Computed values

erbium cobalt silicide (ErCoSi$_2$) (Cmcm, orthorhombic) by GGA-PBEsol -> average volume per atom 15.7 A^3/atom
zirconium lead sulfide (Zr$_5$Pb$_3$S) (P6$_3$/mcm, hexagonal), selenium on the sulfur site ($\mathrm{Se_{S}}$), substitution level 1/4 by r²SCAN -> substitutional energy 0.84 eV